DFT results

Formula	Space group	Method	Result
Li$_4$BaP$_2$	R$\bar{3}$m, rhombohedral	hybrid DFT (HSE06)	calculated VBM–CBM gap 1.4 eV
Rb$_2$Se$_3$	Cmc2$_1$, orthorhombic	r²SCAN+rVV10	magnetic moment 0.0 μB per atom